LAK on r2SCAN geometries gives a Ga atom (neighbours O at 1.83, 1.84 and 1.88 Å; nearest metal Zn at 2.92 Å; 1.84 Å from the defect) with the most spin in its sphere at an O vacancy (charge +1; the missing O was bonded to 1 In, 1 Ga and 2 Zn; nearest metals Ga at 1.8 Å, In at 2.0 Å, Zn at 2.1 Å, Zn at 2.1 Å and Zn at 3.5 Å) in amorphous 1:3:6 indium-gallium-zinc oxide (remark: a learned potential made the glass; this form is never the stable one in HSE06) a local s spin magnetization inside the PAW sphere of 0.097 electrons, an atomic p spin population (PAW sphere) of 0.094 electrons and a d spin density integrated over the atom's PAW sphere of 0.008 electrons.
LAK on r2SCAN geometries gives a Ga atom (neighbours O at 1.83, 1.83 and 1.83 Å; nearest metal In at 3.06 Å; 2.01 Å from the defect) at an O vacancy (charge +1; the missing O was bonded to 1 In, 2 Ga and 1 Zn; nearest metals In at 2.0 Å, Ga at 2.0 Å, Zn at 2.5 Å, Ga at 2.5 Å and Ga at 3.5 Å) in amorphous 3:2:1 indium-gallium-zinc oxide (remark: a learned potential made the glass; this form is never the stable one in HSE06) a local s spin magnetization inside the PAW sphere of 0.034 electrons, an atomic p spin population (PAW sphere) of 0.067 electrons and a d spin density integrated over the atom's PAW sphere of 0.014 electrons.
HSE06 on r2SCAN geometries predicts that an In atom (neighbours O at 2.16, 2.19, 2.22, 2.22, 2.25 and 2.31 Å; nearest metal Zn at 3.33 Å; 5.82 Å from the defect) at an O vacancy (charge +1; the missing O was bonded to 4 In; nearest metals In at 1.9 Å, In at 2.2 Å, In at 2.7 Å, In at 2.7 Å and Zn at 3.1 Å) in amorphous In-Zn-O with In:Zn = 1:1 (remark: a learned potential made the glass; it may ionize in a larger cell; this form is never the stable one in HSE06) has a local s spin magnetization inside the PAW sphere of 0.004 electrons, an atomic p spin population (PAW sphere) of 0.001 electrons and a d spin density integrated over the atom's PAW sphere of 0.000 electrons.
LAK on r2SCAN geometries predicts that an In atom (neighbours O at 2.05, 2.13, 2.15, 2.17, 2.23 and 2.63 Å; nearest metal Ga at 3.12 Å; 3.2 Å from the defect) at interstitial H (charge 0; as H on metal; nearest metals Zn at 1.8 Å, Ga at 2.2 Å, In at 3.2 Å, In at 3.3 Å and Ga at 3.3 Å) in amorphous 1:2:1 indium-gallium-zinc oxide (remark: a learned potential made the glass; the structure isn't a minimum in HSE06; this form is never the stable one in HSE06) has a local s spin magnetization inside the PAW sphere of -0.001 electrons, an atomic p spin population (PAW sphere) of -0.001 electrons and a d spin density integrated over the atom's PAW sphere of 0.000 electrons.
LAK on r2SCAN geometries predicts that an O atom (neighbours Ga at 1.81 Å (which has 3 O), Ga at 2.01 Å (5 O), Ga at 2.11 Å (5 O); 3.0 Å from the defect) at an O vacancy holding one H (charge 0; as H on metal; the missing O was bonded to 3 Ga; nearest metals Ga at 1.3 Å, Ga at 1.7 Å, Ga at 2.8 Å, Ga at 3.3 Å and Ga at 3.5 Å) in amorphous Ga-Zn-O with Ga:Zn = 5:1 (remark: a learned potential made the glass; this form is never the stable one in HSE06) has a local s spin magnetization inside the PAW sphere of 0.004 electrons and an atomic p spin population (PAW sphere) of 0.056 electrons.
r²SCAN gives an In atom (neighbours O at 2.09, 2.10, 2.18, 2.26 and 2.28 Å; nearest metal Ga at 2.92 Å; 2.17 Å from the defect) at an O vacancy (charge +1; the missing O was bonded to 1 In and 2 Ga; nearest metals Ga at 1.9 Å, In at 2.2 Å, Ga at 2.4 Å, Ga at 3.4 Å and Ga at 3.7 Å) in amorphous In-Ga oxide (In:Ga = 1:5) (remark: a learned potential made the glass; this form is never the stable one in HSE06) a local s spin magnetization inside the PAW sphere of 0.026 electrons, an atomic p spin population (PAW sphere) of 0.020 electrons and a d spin density integrated over the atom's PAW sphere of 0.006 electrons.
r²SCAN gives a Ga atom (neighbours O at 1.83, 1.88, 1.89 and 2.00 Å; nearest metal Ga at 2.93 Å; 2.23 Å from the defect) at an O vacancy (charge +1; the missing O was bonded to 1 In and 2 Ga; nearest metals Ga at 1.7 Å, Ga at 2.2 Å, In at 2.5 Å, Ga at 3.1 Å and Ga at 3.4 Å) in amorphous 1:4:1 indium-gallium-zinc oxide (remark: a learned potential made the glass; this form is never the stable one in HSE06) a local s spin magnetization inside the PAW sphere of 0.005 electrons, an atomic p spin population (PAW sphere) of 0.010 electrons and a d spin density integrated over the atom's PAW sphere of 0.004 electrons.
LAK on r2SCAN geometries gives a Zn atom (neighbours O at 1.97, 2.02, 2.02 and 2.05 Å; H at 1.78 Å; nearest metal Zn at 2.76 Å; 1.78 Å from the defect) at interstitial H (charge 0; as H on metal; nearest metals Zn at 1.8 Å, Zn at 1.9 Å, In at 2.1 Å, Zn at 2.1 Å and In at 3.2 Å) in amorphous In-Ga-Zn oxide (In:Ga:Zn = 5:1:6) (remark: a learned potential made the glass; the structure isn't a minimum in HSE06; this form is never the stable one in HSE06) a local s spin magnetization inside the PAW sphere of -0.006 electrons, an atomic p spin population (PAW sphere) of -0.004 electrons and a d spin density integrated over the atom's PAW sphere of 0.059 electrons.
r²SCAN predicts that an O atom (neighbours Ga at 1.81 Å (which has 4 O), Ga at 1.82 Å (3 O), In at 2.20 Å (6 O); 2.49 Å from the defect) at an O vacancy (charge +1; the missing O was bonded to 1 In and 2 Ga; nearest metals Ga at 1.8 Å, Ga at 1.9 Å, In at 2.7 Å, Zn at 3.4 Å and In at 3.5 Å) in amorphous 1:3:2 indium-gallium-zinc oxide (remark: a learned potential made the glass; this form is never the stable one in HSE06) has a local s spin magnetization inside the PAW sphere of 0.005 electrons and an atomic p spin population (PAW sphere) of 0.054 electrons.
HSE06 on r2SCAN geometries predicts that an In atom (neighbours O at 2.11, 2.19, 2.21 and 2.38 Å; H at 2.10 Å; nearest metal Ga at 3.03 Å; 1.94 Å from the defect) with the most spin in its sphere at an O vacancy holding one H (charge 0; as H on metal; the missing O was bonded to 2 In and 1 Ga; nearest metals In at 1.9 Å, Ga at 2.0 Å, In at 2.2 Å, Zn at 3.9 Å and Zn at 3.9 Å) in amorphous InGaZnO₄ with a low mass density of 5.53 g cm⁻³ (remark: a learned potential made the glass; this form is never the stable one in HSE06) has a local s spin magnetization inside the PAW sphere of 0.092 electrons, an atomic p spin population (PAW sphere) of 0.054 electrons and a d spin density integrated over the atom's PAW sphere of 0.009 electrons.
HSE06 on r2SCAN geometries gives a Ga atom (neighbours O at 1.83, 1.85, 1.89 and 1.92 Å; nearest metal Zn at 2.93 Å; 4.14 Å from the defect) at an O vacancy (charge +1; the missing O was bonded to 1 Ga and 2 Zn; nearest metals Zn at 1.7 Å, Ga at 1.9 Å, Zn at 2.1 Å, Ga at 3.1 Å and Ga at 3.4 Å) in amorphous Ga-Zn-O with Ga:Zn = 1:1 (remark: a learned potential made the glass; this form is never the stable one in HSE06) a local s spin magnetization inside the PAW sphere of 0.002 electrons, an atomic p spin population (PAW sphere) of 0.003 electrons and a d spin density integrated over the atom's PAW sphere of 0.001 electrons.
LAK on r2SCAN geometries predicts that an H atom (neighbours Zn at 1.69 Å (which has 4 O), In at 2.06 Å (5 O); nearest O at 2.23 and 2.48 Å) with the most spin in its sphere at interstitial H (charge 0; as H on metal; nearest metals Zn at 1.7 Å, In at 2.1 Å, In at 2.5 Å, Zn at 2.9 Å and Zn at 3.0 Å) in amorphous In-Zn-O with In:Zn = 1:2 (remark: a learned potential made the glass; the structure isn't a minimum in HSE06; this form is never the stable one in HSE06) has a local s spin magnetization inside the PAW sphere of 0.159 electrons.
r²SCAN gives an O atom (neighbours In at 2.12 Å (which has 5 O), In at 2.22 Å (5 O), In at 2.24 Å (5 O), In at 2.50 Å (6 O); 3.56 Å from the defect) at an O vacancy holding one H (charge 0; as H on metal; the missing O was bonded to 3 In; nearest metals In at 2.1 Å, In at 2.5 Å, In at 2.5 Å, In at 3.3 Å and In at 3.6 Å) in am-In₂O₃ (remark: a learned potential made the glass; it may ionize in a larger cell; this form is never the stable one in HSE06) a local s spin magnetization inside the PAW sphere of 0.005 electrons and an atomic p spin population (PAW sphere) of 0.048 electrons.
HSE06 on r2SCAN geometries gives an In atom (neighbours O at 2.11, 2.12, 2.14, 2.21, 2.31 and 2.40 Å; nearest metal Ga at 2.94 Å; 2.97 Å from the defect) at interstitial H (charge 0; as H on metal; nearest metals Zn at 1.9 Å, Zn at 1.9 Å, In at 2.8 Å, In at 3.0 Å and Ga at 3.2 Å) in amorphous 2:3:1 indium-gallium-zinc oxide (remark: a learned potential made the glass; this form is never the stable one in HSE06) a local s spin magnetization inside the PAW sphere of -0.001 electrons, an atomic p spin population (PAW sphere) of -0.002 electrons and a d spin density integrated over the atom's PAW sphere of 0.000 electrons.
r²SCAN gives an H atom (neighbours Ga at 1.68 Å (which has 4 O), Ga at 1.70 Å (4 O); nearest O at 2.47 and 2.52 Å) at an O vacancy holding one H (charge 0; as H on metal; the missing O was bonded to 1 In and 2 Ga; nearest metals Ga at 1.6 Å, Ga at 1.7 Å, In at 2.9 Å, Ga at 3.1 Å and Ga at 3.2 Å) in amorphous In-Ga-O with In:Ga = 1:2 (remark: a learned potential made the glass; this form is never the stable one in HSE06) a local s spin magnetization inside the PAW sphere of 0.002 electrons.
r²SCAN predicts that an O atom (neighbours Ga at 1.85 Å (which has 3 O), Zn at 2.04 Å (4 O), Ga at 2.09 Å (5 O), In at 2.21 Å (5 O); 2.8 Å from the defect) at an O vacancy (charge +1; the missing O was bonded to 1 In, 1 Ga and 2 Zn; nearest metals Ga at 1.7 Å, Zn at 2.3 Å, In at 2.4 Å, Zn at 2.5 Å and Zn at 3.3 Å) in amorphous In-Ga-Zn oxide (In:Ga:Zn = 4:1:1) (remark: a learned potential made the glass; it may ionize in a larger cell; this form is never the stable one in HSE06) has a local s spin magnetization inside the PAW sphere of 0.005 electrons and an atomic p spin population (PAW sphere) of 0.043 electrons.
LAK on r2SCAN geometries gives an In atom (neighbours O at 2.07, 2.10, 2.13 and 2.13 Å; H at 2.27 Å; nearest metal In at 3.22 Å; 2.27 Å from the defect) at interstitial H (charge 0; as H on metal; nearest metals In at 2.3 Å, Ga at 2.3 Å, In at 2.4 Å, Ga at 2.4 Å and Ga at 2.9 Å) in amorphous In-Ga-Zn oxide (In:Ga:Zn = 2:2:1) (remark: a learned potential made the glass; this form is never the stable one in HSE06) a local s spin magnetization inside the PAW sphere of -0.006 electrons, an atomic p spin population (PAW sphere) of -0.002 electrons and a d spin density integrated over the atom's PAW sphere of 0.006 electrons.
LAK on r2SCAN geometries gives a Zn atom (neighbours O at 1.97, 2.00, 2.10 and 2.18 Å; H at 1.70 Å; nearest metal In at 3.16 Å; 1.7 Å from the defect) at interstitial H (charge 0; as H on metal; nearest metals Zn at 1.7 Å, Zn at 2.0 Å, In at 2.9 Å, In at 3.0 Å and In at 3.2 Å) in amorphous In-Ga-Zn oxide (In:Ga:Zn = 3:1:1) (remark: a learned potential made the glass; the structure isn't a minimum in HSE06; this form is never the stable one in HSE06) a local s spin magnetization inside the PAW sphere of 0.004 electrons, an atomic p spin population (PAW sphere) of 0.020 electrons and a d spin density integrated over the atom's PAW sphere of 0.066 electrons.
LAK on r2SCAN geometries predicts that an In atom (neighbours O at 2.07, 2.09 and 2.12 Å; nearest metal In at 3.22 Å; 1.4 Å from the defect) with the most spin in its sphere at an O vacancy (charge +1; the missing O was bonded to 1 In and 2 Zn; nearest metals In at 1.4 Å, Zn at 2.5 Å, Zn at 2.8 Å, In at 3.0 Å and Zn at 3.2 Å) in amorphous In-Ga-Zn oxide (In:Ga:Zn = 2:1:3) (remark: a learned potential made the glass; this form is never the stable one in HSE06) has a local s spin magnetization inside the PAW sphere of 0.136 electrons, an atomic p spin population (PAW sphere) of 0.094 electrons and a d spin density integrated over the atom's PAW sphere of 0.000 electrons.
r²SCAN predicts that an In atom (neighbours O at 2.12, 2.13, 2.14, 2.15 and 2.31 Å; nearest metal In at 3.43 Å; 4.74 Å from the defect) at an O vacancy (charge +1; the missing O was bonded to 1 In and 2 Ga; nearest metals In at 1.5 Å, Ga at 1.8 Å, Ga at 3.5 Å, Ga at 3.5 Å and In at 3.5 Å) in amorphous In-Ga-O with In:Ga = 1:1 (remark: a learned potential made the glass; this form is never the stable one in HSE06) has a local s spin magnetization inside the PAW sphere of 0.002 electrons, an atomic p spin population (PAW sphere) of 0.001 electrons and a d spin density integrated over the atom's PAW sphere of 0.001 electrons.
HSE06 on r2SCAN geometries gives an In atom (neighbours O at 2.08, 2.09, 2.10 and 2.10 Å; nearest metal Zn at 3.19 Å; 4.7 Å from the defect) at an O vacancy (charge +1; the missing O was bonded to 1 In, 1 Ga and 1 Zn; nearest metals Ga at 1.7 Å, Zn at 2.0 Å, In at 2.1 Å, In at 3.3 Å and Zn at 3.4 Å) in amorphous 2:1:2 indium-gallium-zinc oxide (remark: a learned potential made the glass; the structure isn't a minimum in HSE06; this form is never the stable one in HSE06) a local s spin magnetization inside the PAW sphere of 0.002 electrons, an atomic p spin population (PAW sphere) of 0.001 electrons and a d spin density integrated over the atom's PAW sphere of 0.001 electrons.
HSE06 on r2SCAN geometries gives an In atom (neighbours O at 2.05, 2.15, 2.15, 2.18 and 2.25 Å; nearest metal Zn at 3.00 Å; 5.08 Å from the defect) at an O vacancy (charge +1; the missing O was bonded to 1 In, 1 Ga and 2 Zn; nearest metals Ga at 1.9 Å, Zn at 2.2 Å, Zn at 2.2 Å, In at 2.9 Å and Ga at 3.2 Å) in amorphous 4:2:3 indium-gallium-zinc oxide (remark: a learned potential made the glass; this form is never the stable one in HSE06) a local s spin magnetization inside the PAW sphere of 0.002 electrons, an atomic p spin population (PAW sphere) of 0.001 electrons and a d spin density integrated over the atom's PAW sphere of 0.000 electrons.
HSE06 on r2SCAN geometries predicts that an In atom (neighbours O at 2.03, 2.10, 2.13, 2.21 and 2.32 Å; nearest metal Zn at 2.90 Å; 2.37 Å from the defect) at an O vacancy (charge +1; the missing O was bonded to 1 In and 3 Zn; nearest metals Zn at 2.0 Å, Zn at 2.2 Å, In at 2.4 Å, Zn at 2.8 Å and Zn at 3.4 Å) in amorphous In-Zn-O with In:Zn = 1:3 (remark: a learned potential made the glass; it may ionize in a larger cell; this form is never the stable one in HSE06) has a local s spin magnetization inside the PAW sphere of 0.004 electrons, an atomic p spin population (PAW sphere) of 0.004 electrons and a d spin density integrated over the atom's PAW sphere of 0.003 electrons.
HSE06 on r2SCAN geometries gives an O atom (neighbours Ga at 1.84 Å (which has 3 O), In at 2.21 Å (6 O), In at 2.23 Å (5 O); 2.9 Å from the defect) at an O vacancy (charge +1; the missing O was bonded to 1 In, 1 Ga and 1 Zn; nearest metals Ga at 1.6 Å, In at 2.3 Å, Zn at 2.6 Å, Ga at 3.4 Å and Zn at 3.5 Å) in amorphous 2:1:1 indium-gallium-zinc oxide (remark: a learned potential made the glass; this form is never the stable one in HSE06) a local s spin magnetization inside the PAW sphere of 0.004 electrons and an atomic p spin population (PAW sphere) of 0.053 electrons.